DFT results

Formula & Space group & Method & Result \\
\hline
monoclinic KNaTiO$_{3}$ & C2/c & DFT-r2SCAN & rms vibrational amplitude of K in the a direction at 298 K 0.138 Å; √⟨u_b²⟩ of K at 298 K 0.138 Å; K c-axis RMS displacement at 298 K 0.117 Å; rms vibrational amplitude of Na in the a direction at 298 K 0.098 Å; √⟨u_b²⟩ of Na at 298 K 0.102 Å; Na c-axis RMS displacement at 298 K 0.105 Å \\
BaYCuTe3 & Cmcm & r²SCAN+rVV10 & rms vibrational amplitude of Cu in the a direction at 298 K 0.148 Å; √⟨u_b²⟩ of Cu at 298 K 0.134 Å; Cu c-axis RMS displacement at 298 K 0.138 Å; rms vibrational amplitude of Te in the a direction at 298 K 0.099 Å; √⟨u_b²⟩ of Te at 298 K 0.105 Å; Te c-axis RMS displacement at 298 K 0.106 Å \\
orthorhombic Ba$_{3}$PtSe$_{2}$ & Immm & r²SCAN+rVV10 & rms vibrational amplitude of Se in the a direction at 298 K 0.107 Å; √⟨u_b²⟩ of Se at 298 K 0.105 Å; Se c-axis RMS displacement at 298 K 0.109 Å \\
orthorhombic BaGdAgS$_{3}$ & Cmcm & r²SCAN+rVV10 & rms vibrational amplitude of Gd in the a direction at 298 K 0.080 Å; √⟨u_b²⟩ of Gd at 298 K 0.097 Å; Gd c-axis RMS displacement at 298 K 0.080 Å; rms vibrational amplitude of S in the a direction at 298 K 0.092 Å; √⟨u_b²⟩ of S at 298 K 0.096 Å; S c-axis RMS displacement at 298 K 0.095 Å \\
tetragonal Ag$_{2}$ScAlTe$_{4}$ & I$\bar{4}$ & r²SCAN+rVV10 & Ag c-axis RMS displacement at 298 K 0.204 Å; u$_{rms}$ of Ag perpendicular to c at 298 K 0.203 Å; Sc c-axis RMS displacement at 298 K 0.135 Å; u$_{rms}$ of Sc perpendicular to c at 298 K 0.150 Å; Al c-axis RMS displacement at 298 K 0.141 Å; u$_{rms}$ of Al perpendicular to c at 298 K 0.140 Å \\
Mn2(PO4)F & C2/c & r²SCAN+U & rms vibrational amplitude of Mn in the a direction at 298 K 0.089 Å; √⟨u_b²⟩ of Mn at 298 K 0.095 Å; Mn c-axis RMS displacement at 298 K 0.085 Å; rms vibrational amplitude of P in the a direction at 298 K 0.073 Å; √⟨u_b²⟩ of P at 298 K 0.069 Å; P c-axis RMS displacement at 298 K 0.071 Å \\
tetragonal LaCuOSe & P4/nmm & DFT-r2SCAN & La c-axis RMS displacement at 298 K 0.084 Å; u$_{rms}$ of La perpendicular to c at 298 K 0.074 Å; Cu c-axis RMS displacement at 298 K 0.134 Å; u$_{rms}$ of Cu perpendicular to c at 298 K 0.166 Å; O c-axis RMS displacement at 298 K 0.098 Å; u$_{rms}$ of O perpendicular to c at 298 K 0.079 Å \\
MnHfF6 & R-3 & r²SCAN+U & Mn c-axis RMS displacement at 298 K 0.097 Å; u$_{rms}$ of Mn perpendicular to c at 298 K 0.103 Å; Hf c-axis RMS displacement at 298 K 0.091 Å; u$_{rms}$ of Hf perpendicular to c at 298 K 0.097 Å; F c-axis RMS displacement at 298 K 0.156 Å; u$_{rms}$ of F perpendicular to c at 298 K 0.152 Å \\
tetragonal MnCuAs & - & DFT-r2SCAN & Mn c-axis RMS displacement at 298 K 0.091 Å; u$_{rms}$ of Mn perpendicular to c at 298 K 0.110 Å; Cu c-axis RMS displacement at 298 K 0.106 Å; u$_{rms}$ of Cu perpendicular to c at 298 K 0.113 Å; As c-axis RMS displacement at 298 K 0.082 Å; u$_{rms}$ of As perpendicular to c at 298 K 0.091 Å \\
orthorhombic NbSn$_{2}$ & Fddd & DFT-r2SCAN & rms vibrational amplitude of Nb in the a direction at 298 K 0.067 Å; √⟨u_b²⟩ of Nb at 298 K 0.064 Å; Nb c-axis RMS displacement at 298 K 0.066 Å; rms vibrational amplitude of Sn in the a direction at 298 K 0.094 Å; √⟨u_b²⟩ of Sn at 298 K 0.096 Å; Sn c-axis RMS displacement at 298 K 0.124 Å \\
hexagonal Ca$_{3}$C$_{3}$Se & P$\bar{6}$m2 & DFT-r2SCAN & Ca c-axis RMS displacement at 298 K 0.115 Å; u$_{rms}$ of Ca perpendicular to c at 298 K 0.103 Å; C c-axis RMS displacement at 298 K 0.101 Å; u$_{rms}$ of C perpendicular to c at 298 K 0.110 Å; Se c-axis RMS displacement at 298 K 0.093 Å; u$_{rms}$ of Se perpendicular to c at 298 K 0.093 Å \\
tetragonal AuAl$_{5}$Te$_{8}$ & P$\bar{4}$2m & r²SCAN+rVV10 & Au c-axis RMS displacement at 298 K 0.200 Å; u$_{rms}$ of Au perpendicular to c at 298 K 0.180 Å; Al c-axis RMS displacement at 298 K 0.117 Å; u$_{rms}$ of Al perpendicular to c at 298 K 0.113 Å; Te c-axis RMS displacement at 298 K 0.111 Å; u$_{rms}$ of Te perpendicular to c at 298 K 0.117 Å \\
orthorhombic CdVO$_{3}$ & Pnma & r²SCAN+U & rms vibrational amplitude of O in the a direction at 298 K 0.099 Å; √⟨u_b²⟩ of O at 298 K 0.093 Å; O c-axis RMS displacement at 298 K 0.104 Å \\
tetragonal Zr$_{8}$C$_{4}$O & P$\bar{4}$m2 & DFT-r2SCAN & Zr c-axis RMS displacement at 298 K 0.057 Å; u$_{rms}$ of Zr perpendicular to c at 298 K 0.064 Å; C c-axis RMS displacement at 298 K 0.067 Å; u$_{rms}$ of C perpendicular to c at 298 K 0.066 Å; O c-axis RMS displacement at 298 K 0.083 Å; u$_{rms}$ of O perpendicular to c at 298 K 0.069 Å \\
monoclinic Y$_{2}$RhSi$_{2}$ & C2/m & DFT-r2SCAN & rms vibrational amplitude of Si in the a direction at 298 K 0.082 Å; √⟨u_b²⟩ of Si at 298 K 0.069 Å; Si c-axis RMS displacement at 298 K 0.074 Å \\
double perovskite Sr$_{2}$CaWO$_{6}$ & P2$_{1}$/c & DFT-r2SCAN & rms vibrational amplitude of W in the a direction at 298 K 0.059 Å; √⟨u_b²⟩ of W at 298 K 0.059 Å; W c-axis RMS displacement at 298 K 0.059 Å; rms vibrational amplitude of O in the a direction at 298 K 0.092 Å; √⟨u_b²⟩ of O at 298 K 0.094 Å; O c-axis RMS displacement at 298 K 0.094 Å \\